crystal, symmetry, theory, result
AgCuCdSiS4, I-4, r2SCAN+rVV10, modulus of rigidity (G) 22 GPa; modulus of elasticity 61 GPa
Ag2HgGeSe2S2, C2, r2SCAN+rVV10, lowest antisite pair formation energy 0.11 eV